{"formula": "SeTeZr", "sg": "P1, triclinic", "case": "ordered, space group P1, 67% unlike pairs", "xc": "HSE06", "density of states within about 0.4 eV of the Fermi level [states/eV per atom]": 0.237}
{"formula": "C₄HfSi₂W", "sg": "P3m1, trigonal", "case": "ordered, space group P3m1, 20% unlike pairs", "xc": "LAK", "density of states within about 0.4 eV of the Fermi level [states/eV per atom]": 0.324}
{"formula": "VTa5C6", "sg": "C2/m", "case": "on the lattice of VZr5C6", "xc": "PBEsol", "density of states within about 0.4 eV of the Fermi level [states/eV per atom]": 0.444}
{"formula": "Au3InSb2", "sg": "Cmcm", "case": "+1% uniaxial strain along [100]", "xc": "PBEsol", "density of states within about 0.4 eV of the Fermi level [states/eV per atom]": 0.368, "energy relative to the unstrained cell [meV/atom]": 0.256, "uniaxial stress, positive in tension [GPa]": 0.436}
{"formula": "Sr2YScCu4Zn4", "sg": "C2/m", "case": "on the lattice of Sr2YScAu4Zn4", "xc": "HISS", "density of states within about 0.4 eV of the Fermi level [states/eV per atom]": 0.618}
{"formula": "gamma-brass Au₉In₄", "xc": "r²SCAN", "density of states within about 0.4 eV of the Fermi level [states/eV per atom]": 0.206}
{"formula": "NiPPt₅", "sg": "P4/mmm, tetragonal", "xc": "rSCAN", "density of states within about 0.4 eV of the Fermi level [states/eV per atom]": 0.802, "largest spin moment on one atom [μB]": 1.105}
{"formula": "HfAlNbN3", "sg": "P-3m1", "case": "P-3m1 order with 0% unlike pairs", "xc": "TASK", "density of states within about 0.4 eV of the Fermi level [states/eV per atom]": 0.244}
{"formula": "Bi₂O₈PdPt", "sg": "P2/m, monoclinic", "case": "lattice fixed to that of NiPtBi₂O₈", "xc": "r²SCAN", "remark": "doubtful: the average over energy may be far from the value at the Fermi level itself, and can even change the other way", "density of states within about 0.4 eV of the Fermi level [states/eV per atom]": 0.334}
{"formula": "CoGe₄Hf₄Ni₃", "sg": "I-42m, tetragonal", "case": "-2% isotropic strain within the (001) plane", "xc": "PBEsol", "density of states within about 0.4 eV of the Fermi level [states/eV per atom]": 0.584, "energy relative to the unstrained cell [meV/atom]": 11.47, "mean in-plane stress, positive in tension [GPa]": -6.173}
{"formula": "YCu2O4", "sg": "I41/a", "case": "+3% biaxial strain in the (001) plane, other dimensions held", "xc": "vdW-DF2", "remark": "doubtful: the average over energy may be far from the value at the Fermi level itself, and can even change the other way", "density of states within about 0.4 eV of the Fermi level [states/eV per atom]": 0.382}
{"formula": "Se₈TaW₃", "sg": "P-6m2, hexagonal", "case": "under uniaxial strain of +2% in the [11-20] direction, other dimensions fixed", "xc": "rev-vdW-DF2", "density of states within about 0.4 eV of the Fermi level [states/eV per atom]": 0.221, "energy relative to the unstrained cell [meV/atom]": 4.272, "uniaxial stress, positive in tension [GPa]": 3.318}